Calculated properties

La10Sn4O3 (space group I4/mmm) / r2SCAN+SOC / density of states within about 0.4 eV of the Fermi level: 0.843 states/eV per atom
Hf4BC3 (space group Pm-3m), F substituting for B, 1 in 4 / r²SCAN / density of states within about 0.4 eV of the Fermi level: 0.162 states/eV per atom
BaSrTiRuO6 (space group F-43m) / MS-PBEl / density of states within about 0.4 eV of the Fermi level: 0.233 states/eV per atom / spin polarisation near the Fermi level: -88.88 % / largest spin moment on one atom: 1.390 μB
L21 FeCo2Ge / OFR2 / density of states within about 0.4 eV of the Fermi level: 0.852 states/eV per atom / largest spin moment on one atom: 2.958 μB